First-principles data

Q: What does DFT (r2SCAN) give for NaSi₂N₃ (space group Cmc2₁)?
A: The magnetic moment is 0.00 μB per atom.

Task: estimate the hybrid DFT (HSE06) result for Rb₄SiO₄ (space group P4₂/nmc).
Answer: calculated direct gap E_g^dir 4.73 eV

Task: estimate the DFT (r2SCAN) result for LiMgPO4 (space group Pnma).
Answer: magnetic moment 0.00 μB per atom

Q: What does DFT (PBE) give for Ba2Sr2Cu15 (space group R-3m)?
A: The magnetic moment is 0.00 μB per atom.